crystal, system, theory, remark, result
amorphous In-Ga-Zn oxide (In:Ga:Zn = 5:1:3), "In atom (with a share of the trapped electrons; neighbours O at 2.17, 2.19 and 2.27 Å; nearest metal Zn at 2.76 Å; 1.35 Å from the defect) at an O vacancy (charge 0; the missing O was bonded to 2 In and 2 Zn; nearest metals In at 1.4 Å, Zn at 1.8 Å, Zn at 2.6 Å, In at 2.6 Å and Zn at 3.1 Å)", r2SCAN, "such values missed their lab check, which had only other elements; a learned potential made the glass", ¹¹⁵In quadrupole coupling C_Q (eQV_zz/h) 251 MHz; electric-field-gradient (EFG) asymmetry η 0.33
amorphous In-Ga-Zn oxide (In:Ga:Zn = 4:1:1), "In atom (bonded to 5 O; to 6 O without the defect; 3.18 Å from the defect) at interstitial H (charge -1; as H on metal; nearest metals Zn at 1.7 Å, In at 2.1 Å, Ga at 2.2 Å, In at 3.2 Å and In at 3.7 Å)", LAK on r2SCAN geometries, "such values missed their lab check, which had only other elements; a learned potential made the glass; usually not the lowest form at this charge; includes a lasting rearrangement of the glass", ¹¹⁵In quadrupole coupling C_Q (eQV_zz/h) 198 MHz
amorphous InGaZnO4, "In atom (bonded to 4 O; to 5 O without the defect; 2.80 Å from the defect) at an O vacancy holding one H (charge +1; as H on metal; the missing O was bonded to 2 In, 1 Ga and 1 Zn; nearest metals Ga at 1.7 Å, In at 2.4 Å, Zn at 2.6 Å, In at 2.8 Å and Zn at 3.2 Å)", HSE06 on r2SCAN geometries, "such values missed their lab check, which had only other elements; a learned potential made the glass", ¹¹⁵In quadrupole coupling C_Q (eQV_zz/h) -119 MHz
amorphous oxide with a metal composition of In:Ga:Zn = 2:1:2, "In atom (bonded to 5 O at 2.10 to 2.32 Å), defect-free, quenched sample 1", r2SCAN, "such values missed their lab check, which had only other elements; a learned potential made the glass", ¹¹⁵In quadrupole coupling C_Q (eQV_zz/h) 193 MHz; electric-field-gradient (EFG) asymmetry η 0.63
amorphous In-Ga-Zn oxide (In:Ga:Zn = 4:2:3), "In atom (bonded to 6 O; 3.83 Å from the defect) at an O vacancy holding one H (charge -1; as H on metal; the missing O was bonded to 1 In, 1 Ga and 2 Zn; nearest metals In at 1.4 Å, In at 2.1 Å, In at 2.1 Å, Zn at 3.0 Å and Ga at 3.4 Å)", r2SCAN, "such values missed their lab check, which had only other elements; a learned potential made the glass; metals trap two of the electrons, and in HSE06 such forms are almost never as stable as charge +1", ¹¹⁵In quadrupole coupling C_Q (eQV_zz/h) -274 MHz; electric-field-gradient (EFG) asymmetry η 0.60
amorphous oxide with a metal composition of In:Ga:Zn = 2:3:1, "In atom (bonded to 5 O; 3.67 Å from the defect) at an O vacancy (charge +2; the missing O was bonded to 1 In and 2 Ga; nearest metals In at 2.2 Å, Ga at 2.2 Å, Ga at 2.3 Å, In at 3.4 Å and Zn at 3.4 Å)", LAK on r2SCAN geometries, "such values missed their lab check, which had only other elements; a learned potential made the glass", ¹¹⁵In quadrupole coupling C_Q (eQV_zz/h) 162 MHz
amorphous oxide with a metal composition of In:Ga:Zn = 1:3:6, "In atom (bonded to 5 O; 2.79 Å from the defect) at interstitial H (charge +1; as a hydroxyl; nearest metals Zn at 2.5 Å, In at 2.5 Å, Zn at 2.8 Å, In at 2.8 Å and Zn at 2.8 Å)", r2SCAN, "such values missed their lab check, which had only other elements; a learned potential made the glass", ¹¹⁵In quadrupole coupling C_Q (eQV_zz/h) 135 MHz; electric-field-gradient (EFG) asymmetry η 0.15
amorphous oxide with a metal composition of In:Ga:Zn = 10:1:1, "In atom (bonded to 6 O; 3.53 Å from the defect) at interstitial H (charge -1; as a hydroxyl; nearest metals In at 2.5 Å, In at 2.8 Å, In at 2.8 Å, Ga at 2.8 Å and Zn at 2.9 Å)", HSE06 on r2SCAN geometries, "such values missed their lab check, which had only other elements; a learned potential made the glass; it may ionize in a larger cell; metals trap two of the electrons, and in HSE06 such forms are almost never as stable as charge +1; includes a lasting rearrangement of the glass", ¹¹⁵In quadrupole coupling C_Q (eQV_zz/h) -111 MHz
In₂O₃ in the amorphous phase, "In atom (bonded to 6 O at 2.11 to 2.28 Å), defect-free, quenched sample 2", r2SCAN, "such values missed their lab check, which had only other elements; a learned potential made the glass", ¹¹⁵In quadrupole coupling C_Q (eQV_zz/h) 116 MHz; electric-field-gradient (EFG) asymmetry η 0.71
a-InGaO (In:Ga = 3:1), "In atom (bonded to 4 O; to 5 O without the defect; 3.57 Å from the defect) at an O vacancy holding one H (charge -1; as H on metal; the missing O was bonded to 3 In and 1 Ga; nearest metals In at 2.0 Å, Ga at 2.1 Å, In at 2.5 Å, In at 3.3 Å and In at 3.6 Å)", r2SCAN, "such values missed their lab check, which had only other elements; a learned potential made the glass; it may ionize in a larger cell; metals trap two of the electrons, and in HSE06 such forms are almost never as stable as charge +1; includes a lasting rearrangement of the glass", ¹¹⁵In quadrupole coupling C_Q (eQV_zz/h) -281 MHz; electric-field-gradient (EFG) asymmetry η 0.70
amorphous oxide with a metal composition of In:Ga:Zn = 3:1:1, "In atom (bonded to 6 O at 2.06 to 2.37 Å), defect-free, quenched sample 2", LAK on r2SCAN geometries, "such values missed their lab check, which had only other elements; a learned potential made the glass", ¹¹⁵In quadrupole coupling C_Q (eQV_zz/h) -299 MHz
amorphous oxide with a metal composition of In:Ga:Zn = 3:1:2, "In atom (bonded to 6 O; 2.43 Å from the defect) at interstitial H (charge -1; as a hydroxyl; nearest metals In at 2.3 Å, In at 2.4 Å, In at 2.4 Å, In at 2.8 Å and In at 2.9 Å)", r2SCAN, "such values missed their lab check, which had only other elements; a learned potential made the glass; it may ionize in a larger cell; metals trap two of the electrons, and in HSE06 such forms are almost never as stable as charge +1", ¹¹⁵In quadrupole coupling C_Q (eQV_zz/h) -221 MHz; electric-field-gradient (EFG) asymmetry η 0.72